compound; case; method; remark; rise of the H2O (at 140.8 fs) [Å]; rise of the H2O (at 169.3 fs) [Å]; rise of the H2O (at 197.8 fs) [Å]
initially clean a-InGaZnO4 carrying 6.0 HCl per square nanometre; recoil ejection of H2O from the surface, 2.936 eV of recoil energy imparted along the outward normal to the entire H2O moiety, attached via 1 O–Ga bond with its O lying 1.87 Å beneath the topmost atom, 1.16 nm² simulation cell, 0 K, single run; r2SCAN molecular dynamics; "may be off, as the trajectory didn't conserve energy well; a learned potential made the glass"; 3.52; 4.02; 4.51